DFT results

DFT-PBE gives neutral V_{P} in molybdenum monophosphide (No. 156) (36-atom supercell, P-rich conditions) a formation enthalpy of 3.01 eV. PET-OMat-S (machine-learned potential) gives neutral V_{Ge} in GeSi2C3 (No. 156) (24-atom cell, chemical potentials of the pure elements) a formation enthalpy of 6.05 eV. DFT-PBE gives a neutral C interstitial in C15 CaAl2 (Fd-3m) (24-atom cell, Al-rich) a formation enthalpy of 1.57 eV. DFT-PBE predicts that neutral V_{O} (3-fold site) in indium copper oxide (InCu7O4) (No. 12) (24-atom cell, chemical potentials of the pure elements) has a formation enthalpy of 2.28 eV. SevenNet-l3i5 (machine-learned potential) gives a neutral Ti vacancy in TiTaC2 (Pmm2) (32-atom cell, from the pure elements) a formation enthalpy of 5.39 eV. DFT-PBE predicts that a neutral Na-on-Ti antisite in NaSr2LaTi4O12 (P-42m) (40-atom cell, from the pure elements) has a formation enthalpy of 10.91 eV. PET-OMat-S (machine-learned potential) gives neutral V_{Cr} in hafnium niobium chromium nitride (HfNbCrN3) (No. 156) (24-atom cell, chemical potentials of the pure elements) a formation enthalpy of -0.11 eV. MACE-MPA-0 (machine-learned potential) predicts that neutral V_{In} (next to 1 N) in In6NP5 (No. 3) (24-atom cell, chemical potentials of the pure elements) has a formation enthalpy of 2.85 eV.